First-principles data

formula, symmetry, case, functional, total energy per atom referenced to zero strain [meV/atom], uniaxial stress σ (positive in tension) [GPa]
CaMn2P2, P-3m1, "+1.5% uniaxial strain along [0001], other dimensions held", SevenNet-l3i5 (machine-learned potential), 1.311, 1.638
Rb2K2BeAsP, No. 160, -1% strain applied along the [11-20] axis, DFT (PBEsol), 0.268, -0.252